Calculated properties

crystal & system & method & remark & result \\
\hline
(Sb, N)-codoped TiO$_2$ in the α-PbO$_2$ structure (1 Sb_Ti + 1 N_O in 16 f.u.) & lowest arrangement found, stress-free, space group P1 & r2SCAN+rVV10 & not checked against measurements; the α-PbO2-type cell's phonons weren't tested & average Ti bond length 1.944 Å; ECN of Ti 5.5; average Sb bond length 1.995 Å; ECN of Sb 6 \\
dual cation-doped m-Hf$_{0.5}$Zr$_{0.5}$O$_2$ (P21/c) with La on 12.5% and Ti on 6.25% of cation sites and charge-compensating vacancies on 3.12% of O sites & stress-free, one quasi-random Hf13Zr13La4Ti2O62 cell & r2SCAN+rVV10 & - & average bond length of Ti 1.968 Å \\